{"formula": "Al2TaNbO8", "sg": "C2, No. 5", "case": "neutral V(Al) (site 1 of 2), 24-atom cell", "xc": "SOGGA", "net spin moment of the cell [μB]": 2.97, "largest spin moment on one atom [μB]": 0.447}
{"formula": "LaCoPoO6", "sg": "P312, No. 149", "case": "neutral La(i), 27-atom cell", "xc": "DFT-PBEsol", "net spin moment of the cell [μB]": 1, "largest spin moment on one atom [μB]": 0.170}
{"formula": "YTlSeTe", "sg": "R3m, No. 160", "case": "Zr(Y), 1 in 7", "xc": "DFT-r2SCAN", "net spin moment of the cell [μB]": 1, "largest spin moment on one atom [μB]": 0.532}
{"formula": "hexagonal ZnSe", "case": "Zr(Zn), 1 in 24", "xc": "DFT-HSE06", "remark": "doubtful", "net spin moment of the cell [μB]": 2}
{"formula": "clinopyroxene MgGeO3", "case": "B(Ge), 25% B", "xc": "DFT (LDA)", "net spin moment of the cell [μB]": 1, "largest spin moment on one atom [μB]": 0.730}
{"formula": "orthorhombic-II HfO2", "case": "Mn(Hf), 1 in 8", "xc": "PBEsol+SOC", "net spin moment of the cell [μB]": 2.999, "largest spin moment on one atom [μB]": 2.790, "largest orbital moment on one atom, in size [μB]": 0.020}
{"formula": "Pb2ZrTiO6", "sg": "R3m, No. 160", "case": "Au(Pb) (site 2 of 2), 1 in 8", "xc": "WC", "net spin moment of the cell [μB]": 1, "largest spin moment on one atom [μB]": 0.433}
{"formula": "Pb3Mn3P2TeO14", "sg": "P321", "case": "neutral O vacancy (site 1 of 3), 46-atom cell", "xc": "DFT-r2SCAN", "remark": "not the ground state", "net spin moment of the cell [μB]": 30, "largest spin moment on one atom [μB]": 4.207}